| Formula | Space group | Functional | Permittivity at 633 nm (ε1) | Permittivity at 633 nm (ε2) |
|---|---|---|---|---|
| Y4GaGe3 | Pmm2 | r2SCAN | 8.5 | 12 |
| Sc2CoRh | P4/mmm | r2SCAN | -0.99 | 16 |
| molybdenum manganese rhodium silicide (MoMnRhSi) | No. 216 | r2SCAN | 19 | 31 |
| Mg-In-Sn compound Mg2In8Sn | No. 123 | r2SCAN | -40 | 22 |